{"formula": "InGaZnO4 (amorphous)", "case": "In atom (bonded to 4 O; to 5 O without the defect; 2.44 Å from the defect) at an O vacancy holding one H (charge +1; as H on metal; the missing O was bonded to 3 In and 1 Zn; nearest metals Zn at 1.9 Å, In at 2.0 Å, In at 2.4 Å, In at 2.4 Å and Ga at 3.5 Å)", "xc": "HSE06 on r2SCAN geometries", "remark": "such values missed their lab check, which had only other elements; a learned potential made the glass", "quadrupole coupling C_Q of ¹¹⁵In [MHz]": 352}